Simulation summary

r²SCAN predicts that BaMgH4 (barium magnesium hydride) (Cmcm, no. 63) has an average H2 desorption energy for complete release of 1.45 eV per molecule and a theoretical gravimetric H2 release capacity of 2.43 %.
r²SCAN gives Rb2KMg3H9 (P63/mmc) an average H2 desorption energy for complete release of 1.15 eV per molecule and a theoretical gravimetric H2 release capacity of 3.11 %.
r²SCAN+rVV10 gives Na2GaH5 (sodium gallium hydride) (I4_1/amd, no. 141) an average H2 desorption energy for complete release of 0.51 eV per molecule.
r²SCAN predicts that LaMg2H7 (lanthanum magnesium hydride) (P4_12_12, no. 92) has an average H2 desorption energy for complete release of 1.11 eV per molecule and a theoretical gravimetric H2 release capacity of 3.63 %.